First-principles data

Task: estimate the r2SCAN+rVV10 result for Ni2In-type CaH2.
Answer: magnetization M 0.0 μB per atom

Task: estimate the r2SCAN+U result for La2Ti4O11 in C2/m.
Answer: magnetization M 0.0 μB per atom

Q: What does r²SCAN give for GdRuPH in P4/nmm?
A: The magnetization M is 1.8 μB per atom.

Q: What does r²SCAN give for CaCu2Sn in Fm-3m?
A: The magnetization M is 0.0 μB per atom.

Q: What does PBE give for AlTaO4 in P2/c?
A: The magnetization M is 0.0 μB per atom.

Q: What does HSE06 give for RbTaF6 in R-3?
A: The magnetization M is 0.0 μB per atom.

Q: What does r2SCAN+rVV10 give for K2ReBr2Cl4 in I4/mmm?
A: The magnetization M is 0.0 μB per atom.

Task: estimate the r²SCAN result for CsYHfO4 in P-1.
Answer: magnetization M 0.0 μB per atom

Q: What does r²SCAN give for ordered Cs0.5K0.5AuS2 in P4/mbm?
A: The magnetization M is 0.0 μB per atom.

Q: What does r2SCAN+U give for KY2MnO5 in Immm?
A: The magnetization M is 0.0 μB per atom.

Task: estimate the r²SCAN result for Ca2GaTaO6 in P21/c.
Answer: magnetization M 0.0 μB per atom

Task: estimate the r²SCAN result for CaNb2O4 in Pnnm.
Answer: magnetization M 0.0 μB per atom

Task: estimate the r2SCAN+rVV10 result for MnRhPdIn in I-4m2.
Answer: magnetization M 0.0 μB per atom

Q: What does r²SCAN give for Gd2Cu2Cd in P4/mbm?
A: The magnetization M is 3.1 μB per atom.

Q: What does r²SCAN give for CaBe3O4 in Ama2?
A: The magnetization M is 0.0 μB per atom.

Q: What does PBE give for half-Heusler TbPdBi (remark: 4f moments left out)?
A: The magnetization M is 0.0 μB per atom.

Q: What does r²SCAN give for Sr2As2O2Se3 in C2/c?
A: The magnetization M is 0.0 μB per atom.

Q: What does r2SCAN+rVV10 give for BaGdCuSe3 in Cmcm?
A: The magnetization M is 0.0 μB per atom.

Task: estimate the r²SCAN result for NaAuGe in Imm2.
Answer: magnetization M 0.0 μB per atom

Q: What does r²SCAN give for NbNiB in Cmcm?
A: The magnetization M is 0.0 μB per atom.

Q: What does r2SCAN+rVV10 give for K2Na2PdH4 in I4mm?
A: The magnetization M is 0.0 μB per atom.

Task: estimate the HSE06+D3 result for matlockite (PbClF).
Answer: magnetization M 0.0 μB per atom

Task: estimate the r²SCAN result for K2MnTiSe4 in I-4.
Answer: magnetization M 0.0 μB per atom

Task: estimate the r2SCAN+U result for La2Ni2O5 in Imm2.
Answer: magnetization M 0.0 μB per atom

Task: estimate the r²SCAN result for GdCl3 in Cmcm.
Answer: magnetization M 1.8 μB per atom
Measurements on GdCl3 (P63/m) find a saturation moment per atom of 1.75 μB.

Q: What does r2SCAN+rVV10 give for CsBa2CrTe5 in Amm2 (remark: the magnetic order is undecided)?
A: The magnetization M is 0.3 μB per atom.

Task: estimate the r²SCAN result for CeCo2B2C in I4/mmm.
Answer: magnetization M 0.0 μB per atom

Task: estimate the r²SCAN result for Mo3C2 in P63/mmc.
Answer: magnetization M 0.0 μB per atom

Q: What does r2SCAN+U give for KMn2F6 in Ima2?
A: The magnetization M is 1.0 μB per atom.

Task: estimate the r2SCAN+rVV10 result for Cs2PbPdCl6 in Fm-3m.
Answer: magnetization M 0.0 μB per atom

Q: What does r²SCAN give for anti-rutile Ti2N?
A: The magnetization M is 0.0 μB per atom.

Q: What does r²SCAN give for GdReO4Br2 in I-4m2?
A: The magnetization M is 0.0 μB per atom.